First-principles data

ordered Cs0.5KNa0.5AuAs (Pm, No. 6) by SevenNet-l3i5 (machine-learned potential) (remark: doubtful: it relaxed to a cell whose proportions differ from the given one's by over 8%) → formation energy -0.51 eV/atom
Ga2GeO5 (C2/c, No. 15) by OFR2 (remark: doubtful: it includes the strain energy of another functional's geometry) → formation energy -1.81 eV/atom
MgCd2Se3 (P-3m1, No. 164) by MS0 → formation energy -0.74 eV/atom
Sr2SbNO3 (Cmcm, No. 63) by r2SCAN → formation energy -2.05 eV/atom